DFT results

compound & space group & functional & remark & excess enthalpy over a mechanical mixture of C2/m MgZnCl4 and C2/m MgZnBr4 [meV atom⁻¹] \\
\hline
Br3 Cl5 Mg2 Zn2 & P1 & PBE0 & doubtful: it includes the strain energy of another functional's geometry & 6.777 \\